Formula & Space group & Theory & Film extinction coefficient at 248 nm & Film refractive index at 248 nm \\
\hline
NiIrO4 & Cmmm & r2SCAN+U, with independent particles & 0.81 & 1.91 \\
Sr$_{3}$ZnO & Pm$\bar{3}$m, #221 & r2SCAN, with independent particles & 1.27 & 1.28 \\
ordered GeTe$_{0.5}$Se$_{0.5}$ & R$\bar{3}$m, #166 & r2SCAN with the gap of HSE06, with independent particles & 2.57 & 0.53 \\
U$_{2}$Ir$_{3}$Ga & P6$_{3}$/mmc, #194 & r2SCAN, with independent particles & 2.58 & 1.98 \\
LiSc5In3 & P63/mcm & r2SCAN, with independent particles & 1.91 & 2.04 \\
WCoSr₂O₆ & C2/m & r2SCAN+U with the gap of HSE06, with independent particles & 0.48 & 2.77 \\
Sc$_{7}$P$_{3}$ & P6$_{3}$mc, #186 & r2SCAN, with independent particles & 2.02 & 2.09 \\
Cu4AgSn & F-43m & r2SCAN, with independent particles & 1.96 & 1.41 \\
Mg$_{2}$CoGa$_{3}$ & Cmcm, #63 & r2SCAN, with independent particles & 3.09 & 1.20 \\
Cu6Mn9O20 & Cm & r2SCAN+U with the gap of HSE06, with independent particles & 1.22 & 2.06 \\
Ba$_{2}$Ni$_{2}$I & R$\bar{3}$m, #166 & r2SCAN, with independent particles & 0.91 & 1.88 \\
Li$_{2}$NiW$_{2}$O$_{8}$ & P$\bar{1}$, #2 & r2SCAN+U with the gap of HSE06, with independent particles & 0.23 & 2.94 \\
mcbirneyite (copper(II) orthovanadate) & - & r2SCAN+U with the gap of HSE06, with independent particles & 0.54 & 2.54 \\
Bi4Se2S & R-3m & r2SCAN+D4, with independent particles & 2.65 & 0.96 \\
LaPtAg & Cmcm, #63 & r2SCAN, with independent particles & 2.15 & 1.77 \\
Ca$_{4}$CoO$_{6}$ & R$\bar{3}$c, #167 & r2SCAN+U with the gap of HSE06, with independent particles & 0.73 & 1.85 \\
NaPrPb & P6$_{3}$/mmc, #194 & r2SCAN, with independent particles & 2.24 & 1.43 \\
Bi$_{4}$SeS$_{2}$ & R$\bar{3}$m, #166 & r2SCAN+D4, with independent particles & 2.71 & 1.06 \\
Y3ScO & Pm-3m & r2SCAN, with independent particles & 1.33 & 1.40 \\
CuMnO2 & C2/m & r2SCAN+U with the gap of HSE06, with independent particles & 1.04 & 2.49 \\
Hg$_{5}$O$_{4}$Br$_{2}$ & Ibam, #72 & r2SCAN with the gap of HSE06, with independent particles & 0.76 & 2.43 \\
spinel cobalt ferrite & - & r2SCAN+U with the gap of HSE06, with independent particles & 1.22 & 2.65 \\
Mn5SiB2 & I4/mcm & r2SCAN, with independent particles & 2.19 & 2.12 \\
Sc$_{3}$ZrCu$_{2}$ & Fd$\bar{3}$m, #227 & r2SCAN+rVV10, with independent particles & 2.17 & 1.68 \\